Simulation summary

According to SevenNet-0 (machine-learned potential), NiMo in P-6m2 has a lowest ω_opt(Γ) (< 0 if imaginary) of 114.8 cm-1.

At the AM05 level, alpha-Li3N (under biaxial strain of +0.5% in the (0001) plane) shows a lowest ω_opt(Γ) (< 0 if imaginary) of -71.49 cm-1.

According to MACE-MPA-0 (machine-learned potential), K3IBr2 in P-3m1 has a lowest ω_opt(Γ) (< 0 if imaginary) of 41.48 cm-1.

At the DFT (r2SCAN) level, vacancy-ordered double perovskite Cs2TeCl6 in Fm-3m (-2% biaxial strain in the (001) plane) shows a lowest ω_opt(Γ) (< 0 if imaginary) of 46.11 cm-1, a direction-averaged optical dielectric constant of 3.189, a long-wavelength refractive index n∞ averaged over polarisation directions of 1.786 and a signed birefringence (nε − nω) of -0.001.

According to DFT-PBEsol, hexagonal LaIr3Si2 in P6/mmm has a lowest ω_opt(Γ) (< 0 if imaginary) of 68.70 cm-1.

According to DFT (LDA), cubic SnPb3S4 in Pm-3m has a lowest ω_opt(Γ) (< 0 if imaginary) of -65.36 cm-1.

According to DFT (r2SCAN), tetragonal NiSe in P42/mmc (under uniaxial strain of +3% in the [001] direction, other dimensions fixed) has a lowest ω_opt(Γ) (< 0 if imaginary) of 131.8 cm-1.

At the PET-OMat-S (machine-learned potential) level, Pt2GeSi in Pmc21 shows a lowest ω_opt(Γ) (< 0 if imaginary) of -33.20 cm-1.

According to PET-MAD-S 1.6+D3(BJ) (machine-learned potential), trigonal Ga8Se7S in P3m1 has a lowest ω_opt(Γ) (< 0 if imaginary) of 13.15 cm-1.

According to DFT (r2SCAN), hexagonal TiB2 has a lowest ω_opt(Γ) (< 0 if imaginary) of 518.7 cm-1.

At the PET-MAD-S 1.6 (machine-learned potential) level, tetragonal Sn3STe2 in I4/mmm shows a lowest ω_opt(Γ) (< 0 if imaginary) of -124.6 cm-1.

According to MACE-MPA-0 (machine-learned potential), CuPt-ordered InGaP2 (under biaxial strain of +3% in the (0001) plane) has a lowest ω_opt(Γ) (< 0 if imaginary) of 68.75 cm-1.

According to DFT-PBE, cubic AlN in F-43m (under uniaxial strain of +2% in the [001] direction, other dimensions fixed) has a lowest ω_opt(Γ) (< 0 if imaginary) of 615.7 cm-1, a direction-averaged optical dielectric constant of 4.661, a long-wavelength refractive index n∞ averaged over polarisation directions of 2.159 and a signed birefringence (nε − nω) of -0.002. In the lab, unstrained AlN (wurtzite, P63mc) shows a refractive index of 2.15 (300 K, infrared). In the lab, unstrained AlN (zinc blende, F-43m) shows an electronic permittivity of 4.2.

According to DFT-PBEsol, CdSiP2 in I-42d has a lowest ω_opt(Γ) (< 0 if imaginary) of 63.94 cm-1.

At the SevenNet-0 (machine-learned potential) level, tetragonal Zr4CP4 in I4/mmm (under biaxial strain of +0.75% in the (001) plane) shows a lowest ω_opt(Γ) (< 0 if imaginary) of 22.12 cm-1.

At the DFT-PBE level, trigonal CdHgTe2 in P3m1 shows a lowest ω_opt(Γ) (< 0 if imaginary) of 20.61 cm-1.

According to SevenNet-l3i5 (machine-learned potential), orthorhombic SnGeO4 in Cmmm has a lowest ω_opt(Γ) (< 0 if imaginary) of 122.0 cm-1.

According to SevenNet-0 (machine-learned potential), monoclinic In3Ag5O4 in Pm has a lowest ω_opt(Γ) (< 0 if imaginary) of 15.78 cm-1.

At the SevenNet-l3i5+D3(BJ) (machine-learned potential) level, cubic K3Bi shows a lowest ω_opt(Γ) (< 0 if imaginary) of 64.68 cm-1.

At the GFN1-xTB (tight binding) level, hexagonal SiC in P63/mmc shows a lowest ω_opt(Γ) (< 0 if imaginary) of 43.38 cm-1.

At the SevenNet-l3i5 (machine-learned potential) level, monoclinic Al3As2Sb in Cm shows a lowest ω_opt(Γ) (< 0 if imaginary) of 55.58 cm-1.

At the DFT-PBEsol level, cubic AlGa3N4 in P-43m shows a lowest ω_opt(Γ) (< 0 if imaginary) of 189.0 cm-1, a direction-averaged optical dielectric constant of 5.527, a long-wavelength refractive index n∞ averaged over polarisation directions of 2.351 and a signed birefringence (nε − nω) of 0.000.

According to SevenNet-l3i5 (machine-learned potential), monoclinic Co5Pd3 in Pm has a lowest ω_opt(Γ) (< 0 if imaginary) of 50.77 cm-1.

According to PET-OMat-S+D3(BJ) (machine-learned potential), tetragonal Bi2O2Se in I4/mmm has a lowest ω_opt(Γ) (< 0 if imaginary) of 60.57 cm-1.